DFT results

Calculations on the gas-phase dissociation BCl(NEt2) → BCl + NEt2 with CCSD(T)//ωB97X-D3(BJ) (remark: not checked against measurements) yield a bond dissociation energy at 0 K of 3.55 eV.
Calculations on the gas-phase dissociation InHFCl → InHF + Cl with B2GP-PLYP-D3(BJ)//ωB97X-D3(BJ) (remark: not checked against measurements) yield a bond dissociation energy at 0 K of 3.85 eV.
With PBE0-D3(BJ)//ωB97X-D3(BJ), we obtain for the reaction CFClBr(g) → CFBr(g) + Cl(g) (remark: not checked against measurements) a bond dissociation energy at 0 K of 2.84 eV.
Calculations on the gas-phase dissociation SiH(OMe) → Si(OMe) + H with r²SCAN-D4//ωB97X-D3(BJ) (remark: not checked against measurements) yield a bond dissociation energy at 0 K of 3.03 eV.
With B2GP-PLYP-D3(BJ)//ωB97X-D3(BJ), we obtain for the reaction SO(OH)2(g) → SO2(OH)(g) + H(g) (parent molecule: sulfurous acid) (remark: not checked against measurements) a bond dissociation energy at 0 K of 3.61 eV.
Calculations on the reaction AlHCl(g) → AlH(g) + Cl(g) with ωB97M-V//ωB97X-D3(BJ) (remark: not checked against measurements) yield a bond dissociation energy at 0 K of 3.53 eV.
With r²SCAN-D4//ωB97X-D3(BJ), we obtain for the gas-phase dissociation InCp → In + Cp (remark: not checked against measurements) a bond dissociation energy at 0 K of 3.12 eV.
With PBE0-D3(BJ)//ωB97X-D3(BJ), we obtain for the gas-phase dissociation GeH2 → GeH + H (remark: not checked against measurements) a bond dissociation energy at 0 K of 2.81 eV.
With r²SCAN-D4//ωB97X-D3(BJ), we obtain for the gas-phase dissociation BCl2(acac) → BCl(acac) + Cl (acac: acetylacetonato) (remark: not checked against measurements) a bond dissociation energy at 0 K of 3.29 eV.
With CCSD(T)//ωB97X-D3(BJ), we obtain for the reaction TiHF3(g) → TiHF2(g) + F(g) (remark: not checked against measurements) a bond dissociation energy at 0 K of 6.03 eV.
With r²SCAN-D4//ωB97X-D3(BJ), we obtain for the gas-phase dissociation RhF4 → RhF3 + F (remark: not checked against measurements) a bond dissociation energy at 0 K of 3.33 eV.
With PBE0-D3(BJ)//ωB97X-D3(BJ), we obtain for the gas-phase dissociation Ge(iPr)Cl3 → GeCl3 + iPr (remark: not checked against measurements) a bond dissociation energy at 0 K of 3.01 eV.
With ωB97M-V//ωB97X-D3(BJ), we obtain for cleavage of the GeCl3–NC4H8 bond in gas-phase GeCl3(NC4H8) (ligand: pyrrolidino) (remark: not checked against measurements) a bond dissociation energy at 0 K of 3.03 eV.
Calculations on the gas-phase dissociation LaCl2(NHMe) → LaCl2 + NHMe with r²SCAN-D4//ωB97X-D3(BJ) (remark: not checked against measurements) yield a bond dissociation energy at 0 K of 3.69 eV.
With ωB97M-V//ωB97X-D3(BJ), we obtain for the gas-phase dissociation BCl2(dmae) → BCl2 + dmae (dmae: 2-dimethylaminoethoxo) (remark: not checked against measurements) a bond dissociation energy at 0 K of 6.44 eV.
With r²SCAN-D4//ωB97X-D3(BJ), we obtain for the reaction TaCl5(PH3)(g) → TaCl4(PH3)(g) + Cl(g) (remark: not checked against measurements) a bond dissociation energy at 0 K of 3.79 eV.
Calculations on the gas-phase dissociation MgClI → MgI + Cl with B2GP-PLYP-D3(BJ)//ωB97X-D3(BJ) (remark: not checked against measurements) yield a bond dissociation energy at 0 K of 4.61 eV.
With B2GP-PLYP-D3(BJ)//ωB97X-D3(BJ), we obtain for the gas-phase dissociation Ti(MeCp)F3 → TiF3 + MeCp (remark: not checked against measurements) a bond dissociation energy at 0 K of 3.31 eV.
With PBE0-D3(BJ)//ωB97X-D3(BJ), we obtain for the gas-phase dissociation InMe2(CF3) → InMe2 + CF3 (remark: not checked against measurements) a bond dissociation energy at 0 K of 2.63 eV.
With B2GP-PLYP-D3(BJ)//ωB97X-D3(BJ), we obtain for cleavage of the Nb(SH)3–SH bond in gas-phase Nb(SH)4 (remark: not checked against measurements) a bond dissociation energy at 0 K of 3.62 eV.
Calculations on the gas-phase dissociation Si(NMe2)3 → Si(NMe2)2 + NMe2 with B2GP-PLYP-D3(BJ)//ωB97X-D3(BJ) (remark: not checked against measurements) yield a bond dissociation energy at 0 K of 2.03 eV.
With B2GP-PLYP-D3(BJ)//ωB97X-D3(BJ), we obtain for the gas-phase dissociation HfCp2Cl → HfCpCl + Cp (remark: not checked against measurements; a ground state's spin is unsure) a bond dissociation energy at 0 K of 4.75 eV.
With r²SCAN-D4//ωB97X-D3(BJ), we obtain for the gas-phase dissociation n-Si4H10 → SiH3SiH2SiH2 + SiH3 (parent molecule: tetrasilane) (remark: not checked against measurements) a bond dissociation energy at 0 K of 2.94 eV.
With CCSD(T)//ωB97X-D3(BJ), we obtain for the reaction InHF2(g) → InHF(g) + F(g) (remark: not checked against measurements) a bond dissociation energy at 0 K of 4.81 eV.
With CCSD(T)//ωB97X-D3(BJ), we obtain for the gas-phase dissociation ZnCl(OEt) → ZnCl + OEt (remark: not checked against measurements; a structure keeps a stray imaginary mode) a bond dissociation energy at 0 K of 3.74 eV.
With PBE0-D3(BJ)//ωB97X-D3(BJ), we obtain for the gas-phase dissociation MoBr5 → MoBr4 + Br (remark: not checked against measurements) a bond dissociation energy at 0 K of 1.26 eV.
With ωB97M-V//ωB97X-D3(BJ), we obtain for the reaction IrCl(PF3)(g) → Ir(PF3)(g) + Cl(g) (remark: not checked against measurements) a bond dissociation energy at 0 K of 3.44 eV.
Calculations on the gas-phase dissociation CuH(hfac) → Cu(hfac) + H (hfac: hexafluoroacetylacetonato) with ωB97M-V//ωB97X-D3(BJ) (remark: not checked against measurements; the double hybrid and the other functionals disagree) yield a bond dissociation energy at 0 K of 1.72 eV.
With PBE0-D3(BJ)//ωB97X-D3(BJ), we obtain for the reaction CHClI(g) → CHI(g) + Cl(g) (remark: not checked against measurements; a ground state's spin is unsure) a bond dissociation energy at 0 K of 3.98 eV.
Calculations on the gas-phase dissociation SbH2(NEtMe) → SbH2 + NEtMe with B2GP-PLYP-D3(BJ)//ωB97X-D3(BJ) (remark: not checked against measurements) yield a bond dissociation energy at 0 K of 2.03 eV.
With B2GP-PLYP-D3(BJ)//ωB97X-D3(BJ), we obtain for the reaction SiCl2(AsH3)(g) → SiCl(AsH3)(g) + Cl(g) (remark: not checked against measurements) a bond dissociation energy at 0 K of 4.17 eV.
Calculations on the reaction Te(CF3)Cl(g) → Te(CF3)(g) + Cl(g) with r²SCAN-D4//ωB97X-D3(BJ) (remark: not checked against measurements) yield a bond dissociation energy at 0 K of 2.59 eV.